Simulation summary

crystal  system  functional  remark  s-orbital spin population in the atom's PAW sphere [electrons]  p-orbital spin population in the atom's PAW sphere [electrons]  d-projected spin population within the atomic PAW sphere [electrons]
low-density a-InGaZnO<sub>4</sub> (ρ = 4.75 g/cm³)  In atom (neighbours O at 2.05, 2.07, 2.10, 2.18 and 2.28 Å; nearest metal Zn at 3.00 Å; 3.04 Å from the defect) at interstitial H (charge 0; as H on metal; nearest metals Zn at 1.7 Å, In at 2.6 Å, In at 2.8 Å, In at 3.0 Å and Ga at 3.2 Å)  HSE06 on r2SCAN geometries  a learned potential made the glass; the structure isn't a minimum in HSE06; this form is never the stable one in HSE06  -0.001  -0.001  0.000